Simulation summary

[PBEsol] Mg2YGa4 (C2/c, #15), (001) face, 5.7 Å film: average nearest-neighbor distance = 2.638 angstrom, geometric slab thickness excluding atomic radii = 5.405 angstrom, smallest interatomic separation = 2.504 angstrom
[r2SCAN] CsIn3 (F222, #22), neutral vacancy on the In sublattice (6-fold site), 24-atom cell (remark: doubtful: a label or description may not fit the structure that was computed): average nearest-neighbor outward relaxation at the defect site = -0.449 angstrom, largest host-atom relaxation distance = 2.734 angstrom
[HSE06] ordered Sn0.5Ge1.5C (P3m1, #156), (11-20) face, 5.4 Å film: average DOS within approximately ±0.2 eV of the Fermi level = 0.234 states/eV per atom
[PBEsol] Pb2OF2 (P42/nmc, #137), (100) face, 16.3 Å film: ionization potential = 6.4 eV
[r²SCAN+rVV10] δ′-dititanium nitride, (101) face, 11.2 Å film (remark: doubtful: it includes the strain energy of another functional's geometry): specific surface energy = 2.9 J/m2
[PBEsol] Mg3Sc4Hf (P4/mmm, #123), (110) face, 4.5 Å film: specific surface energy = 1.2 J/m2
[HSE06] FePt2 (I41/amd): net spin moment = 1.4 Bohr magnetons per atom
[HSE06] Au3Cu7 (P-1): average DOS within approximately ±0.4 eV of the Fermi level = 0.222 states/eV per atom
[HISS] Sc2TaNbGe2, (001) surface slab, about 15 Å thick: average DOS within approximately ±0.2 eV of the Fermi level = 0.701 states/eV per atom
[HSE06] Fr2NaTlCl6 (Fm-3m), neutral Tl-on-Na antisite, 40-atom cell: calculated width of the largest electronic gap close to EF = 2.215 eV, calculated gap between the highest occupied and lowest unoccupied levels = 2.200 eV
[PET-OMat-S (machine-learned potential)] Mo4InGeC2 (P-6m2, #187): isotropic shear modulus μ (Hill approximation) = 80.56 GPa, aggregate Young's modulus Y (VRH) = 209.9 GPa, single-crystal elastic constant C11 = 251.5 GPa, single-crystal elastic constant C12 = 109.8 GPa, single-crystal elastic constant C13 = 145.8 GPa, single-crystal elastic constant C33 = 311.9 GPa
[PBEsol] Ta2Pd18In3Ga (I4/mmm, #139): average DOS within approximately ±0.4 eV of the Fermi level = 0.434 states/eV per atom, enthalpy of mixing ΔH_mix from the I4/mmm end members TaPd9Ga2 and TaPd9In2 = 5.461 meV/atom
[r²SCAN+SOC] Sc6Sn2Si (P-62m), (10-10) surface, 13.3 Å film: WF = 3.6 eV
[r2SCAN] BaMgAg (P4/nmm, #129), (100) face, 11.7 Å film: average nearest-neighbor distance = 3.039 angstrom, geometric slab thickness excluding atomic radii = 9.458 angstrom, smallest interatomic separation = 2.786 angstrom
[LAK] ordered Hf0.2Ti0.8C (I4/mmm, #139): average DOS within approximately ±0.4 eV of the Fermi level = 0.129 states/eV per atom
[LDA] Zr2PdAl (P4/mmm, #123), (110) face, 10.6 Å film: WF = 3.7 eV